compound; system; method; remark; result
α-cristobalite SiO2(101) with 4.9 single silanols per nm²; "reaction O-H* + Ru(EtCp)2 → O-Ru(EtCp)* + EtCpH (Ru(EtCp)2 = bis(ethylcyclopentadienyl)ruthenium) at a full inhibitor layer of (dimethylamino)trimethylsilane (bound by SiMe3(NMe2) + H* → SiC3H9* + C2H7N; 2.5 per nm²), less one molecule per cell,, 1.63 nm² cell"; r2SCAN+rVV10; not checked against measurements; reaction energy (from the separated reactants to the adsorbed products) 0.66 eV
Si(100)-(2×1), with one H on each dimer atom; "reaction PH2(tBu) → PH(tBu)* + H* (opening one of the surface's Si-Si bonds; PH2(tBu) = (tert-butyl)phosphine), 1.18 nm² cell"; optB88-vdW//r2SCAN+rVV10; not checked against measurements; reaction energy (from the separated reactants to the adsorbed products) -0.66 eV
c-[C(CHC)CHCHCHCH]* → CHCHCHC(CH)CHC* on Ru(0001); -; optB88-vdW//rev-vdW-DF2; not checked against measurements; reaction energy (each species adsorbed separately) 0.44 eV
amorphous HfO2 with 6.7 OH/nm²; "reaction [C5H7O2]* + Hf(OtBu)4 → OtBu* + [C5H7O2]Hf(OtBu)3* (Hf(OtBu)4 = tetrakis(tert-butoxo)hafnium) at a full inhibitor layer of acetylacetone (enol) (bound by Hacac + OH* → C5H7O2* + H2O; 3.3 per nm²), 1.19 nm² of surface per supercell"; r2SCAN+rVV10; "not checked against measurements; a product has no bond to the surface, and might desorb; one patch of a glass that a learned potential made"; reaction energy (from the separated reactants to the adsorbed products) -0.83 eV
otherwise H-passivated 4H-SiC(0001); reaction H(g) + NH2* → NH* + H2(g) (abstraction by a radical) at a surface Si atom, neighbouring Si site occupied by H, cell area 0.98 nm²; RPBE//r2SCAN+rVV10; not checked against measurements; reaction energy (from the separated reactants to the separated products) 0.20 eV
clean TiN(100); "reaction C2H3O2* + H2O → AcOH + OH* at a full inhibitor layer of acetic acid (bound by AcOH → C2H3O2* + ½ H2; 5.6 per nm²), 1.78 nm² of surface per supercell"; r2SCAN+rVV10; this method missed its lab check on layers' densities and losses; "reaction energy (from the separated reactants to the adsorbed products) 0.47 eV; reaction energy (from the separated reactants to the separated products) 1.49 eV; desorption energy of the gaseous product 1.02 eV"
reaction MoH(Cp)* → MoH* + (Cp)* on Mo(321); -; optB88-vdW//rev-vdW-DF2; this method puts whole depositions too far uphill; reaction energy (each species adsorbed separately) -0.32 eV
surface decomposition of SiH2I* to SiH2* + I* on the Si termination of TiSi2(111) in the C54 phase; -; rev-vdW-DF2; not checked against measurements; reaction energy (each species adsorbed separately) -0.17 eV